Calculated properties

formula	symmetry	functional	total magnetic moment per atom [μB per atom]
CoMg$_5$O$_6$	P3m1, #156	DFT-PBEsol	0.25